First-principles data

Calculations on K3FeO4 (I-42m) with r2SCAN+U yield a density of 2.64 g/cm3.
With DFT-HSE06, we obtain for tetragonal PtLa2O4 (I4/mmm) a computed Eg^dir of 2.41 eV, a density of 8.58 g/cm3 and an energy relative to competing phases of 70 meV/atom.
Calculations on rhombohedral Ga5Co6Ge2 (R-3m) with DFT-r2SCAN yield a density of 8.80 g/cm3, an E_coh of 3.98 eV/atom and a DOS at EF of 0.37 per eV per atom.
With DFT-r2SCAN, we obtain for hexagonal Co13Y3B2 (P6/mmm) a magnetization M of 0.97 μB/atom.
With r2SCAN+rVV10, we obtain for cubic OsAlPb2O6 (Fm-3m) a density of 10.34 g/cm3, an energy relative to competing phases of 65 meV/atom and an E_coh of 5.30 eV/atom.
Calculations on BaCuF5 (C2/c) with DFT-r2SCAN yield a density of 4.86 g/cm3, an energy relative to competing phases of 33 meV/atom and an E_coh of 4.25 eV/atom.
Calculations on orthorhombic Sb2OS2 (Pccn) with r2SCAN+D4 yield a formation enthalpy of -0.66 eV/atom.
With DFT-HSE06, we obtain for tetragonal FeZnO2 (P-4m2) a HSE06 band gap of 0.90 eV.